First-principles data

compound; symmetry; system; method; remark; electronic DOS in a window of about ±0.4 eV centered on the Fermi energy [states/eV per atom]
chromium monophosphide; P-6m2, hexagonal; S_P, 5.56% S doping; DFT-r2SCAN; -; 0.528
ordered Hf1.5Zr0.5CS; P3m1, trigonal; Sn_Zr, 1/4 substitution; DFT-r2SCAN; -; 0.228
LaCoBN; P4/nmm; -; AM05; -; 0.360
ordered SrZn2Ge0.5Si1.5; P-4m2, tetragonal; -; HSEsol; -; 0.172
Ta3Si2; P4/mbm, tetragonal; neutral H_i, 30-atom host supercell; DFT (LDA); -; 0.530
Sr2Ca6IrPd; Fm-3m, cubic; neutral Sr_Ca, 40-atom host supercell; DFT-HSE06; -; 0.602
Au7Cu2; P-62m, hexagonal; neutral v_Au (11-fold site), 27-atom host supercell; HISS; doubtful; 0.249
HfTiGe; P4/nmm, tetragonal; -; AM05; -; 0.778